At the DFT-r2SCAN level, monoclinic CuAl5 intermetallic in C2/m, no. 12 shows an average nearest-neighbor distance at the 12-coordinate Cu site of 2.768 angstrom.